Calculations on AuNb2Ta (Cmmm) with r2SCAN meta-GGA yield an EFG asymmetry parameter η at the Ta site of 0.16. Calculations on BiNiIrO6 (P42nm) with r2SCAN+U yield an EFG asymmetry parameter η at the Ni site of 0.32. Calculations on TaCoRuPt (Pmmm) with r2SCAN meta-GGA yield an EFG asymmetry parameter η at the Ta site of 0.10. With r2SCAN meta-GGA, we obtain for Ag3Au2La3 (P-62m) an EFG asymmetry parameter η at the La site of 0.05.